PET-OMat-S (machine-learned potential) gives EuSrO2 (Pm) a relative energy E_rel (reference: P2/m ordering) of -1.827 meV per atom.
DFT (LDA) predicts that BiSbTe3 (Cm, no. 8) (remark: doubtful: it includes the strain energy of another functional's geometry) has a relative energy E_rel (reference: P2/m ordering) of 0.481 meV per atom.
LAK gives Pt2SSe3 (Pm, no. 6) (Pm ordered phase, 42% dissimilar pairs) (remark: doubtful: it includes the strain energy of another functional's geometry) a relative energy E_rel (reference: P2/m ordering) of 0.745 meV per atom.
DFT-PBEsol predicts that Hf2TaNbC4 (Imma) (Imma order with 46% unlike pairs) (remark: doubtful: it includes the strain energy of another functional's geometry) has a relative energy E_rel (reference: P2/m ordering) of -0.169 meV per atom.